DFT results

Within mBEEF, W2AlC (P63/mmc) is found to have a density of states within about 0.2 eV of the Fermi level of 0.580 states/eV per atom. Within MS-B86bl, V<sub>2</sub>O (P-3m1) (in the unit cell of Ti<sub>2</sub>O) is found to have a density of states within about 0.2 eV of the Fermi level of 1.356 states/eV per atom and a mean Fermi velocity of 2.528 10⁵ m/s.